First-principles data

[r²SCAN] Ba3GeO5 [P4/mmm]: shear modulus of elasticity = 50 GPa, Young's modulus = 127 GPa